First-principles data

formula  case  theory  remark  thermochemical reaction threshold ΔE(0 K) [eV]
the gas-phase dissociative electron attachment e⁻ + ZnH(OH) → Zn(OH)⁻ + H  -  PBE0-D3(BJ)//ωB97X-D3(BJ)  not checked against measurements  1.85
gas-phase reaction e + CH2Cl2 → CHCl2 + H⁺ + 2e  -  CCSD(T)//ωB97X-D3(BJ)  -  17.67
gas-phase dissociative ionization e⁻ + InCl2(OEt) → InCl(OEt) + Cl⁺ + 2 e⁻  -  B2GP-PLYP-D3(BJ)//ωB97X-D3(BJ)  not checked against measurements  16.54
gas-phase ion-pair formation e⁻ + AsH2(OtBu) → AsH2⁻ + OtBu⁺ (rearranged) + e⁻  -  B2GP-PLYP-D3(BJ)//ωB97X-D3(BJ)  not checked against measurements  7.54
the gas-phase dissociative electron attachment e⁻ + Ge(SH)2 → Ge(SH)⁻ + SH  -  r2SCAN-D4//ωB97X-D3(BJ)  not checked against measurements  2.19
gas-phase dissociative ionization e⁻ + NEt3 → CH3CHN(CH2CH3)2 + H⁺ + 2 e⁻  parent molecule: triethylamine  PBE0-D3(BJ)//ωB97X-D3(BJ)  -  17.25
dissociation of an isolated HfCl3Br molecule into HfCl3 and Br⁻ upon capture of a free electron  -  PBE0-D3(BJ)//ωB97X-D3(BJ)  not checked against measurements  1.25
Se⁻ production from gas-phase SeF by electron attachment with F atom loss  -  PBE0-D3(BJ)//ωB97X-D3(BJ)  not checked against measurements  1.39
the gas-phase dissociative electron attachment e⁻ + RhCp(NCMe) → Rh(NCMe)⁻ + Cp  NCMe: acetonitrile  r2SCAN-D4//ωB97X-D3(BJ)  not checked against measurements; a ground state's spin is unsure  2.21
the gas-phase ion-pair formation e⁻ + RhOBr → RhBr⁺ + O⁻ + e⁻  -  PBE0-D3(BJ)//ωB97X-D3(BJ)  not checked against measurements  10.97
electron-impact fragmentation of SiCl3(NCO) gas into the cation SiCl2(NCO)⁺ and the atomic anion Cl⁻  -  PBE0-D3(BJ)//ωB97X-D3(BJ)  not checked against measurements  8.84
gas-phase dissociative electron attachment e⁻ + SiH2(nBu) → SiH(nBu)⁻ + H  -  PBE0-D3(BJ)//ωB97X-D3(BJ)  not checked against measurements  2.05
dissociation of an isolated SiH3(NSi2H6) molecule into SiH2(NSi2H6) and H⁻ upon capture of a free electron  -  r2SCAN-D4//ωB97X-D3(BJ)  not checked against measurements  3.00
gas-phase reaction e + GeHFCl2 → GeFCl2 + H⁺ + 2e  -  CCSD(T)//ωB97X-D3(BJ)  not checked against measurements  17.10
gas-phase reaction e + HfF2Cl2 → HfF2Cl + Cl⁺ + 2e  -  CCSD(T)//ωB97X-D3(BJ)  not checked against measurements  18.16
OsOF3⁺ + F + 2e⁻ channel in electron ionization of gaseous OsOF4  -  ωB97M-V//ωB97X-D3(BJ)  not checked against measurements  14.32